{"compound": "freestanding (100)-oriented HfO₂ thin film 6 cation layers thick, cut from the ferroelectric orthorhombic Pca2_1 phase", "system": "polar axis: c, supercell: 1×2 (51 Å²), surfaces: bare, defects per supercell: 1 Be_Hf + 1 V_O, dopant position: second cation layer", "method": "PBEsol on r²SCAN+rVV10 geometries", "remark": "the same calculation in r2SCAN+rVV10 missed its lab check; the doped film is only metastable with the dopants in the middle; includes a rearrangement of a face with the dopants in the middle", "segregation energy from the film's middle (negative if favorable) [eV per Be]": -0.731}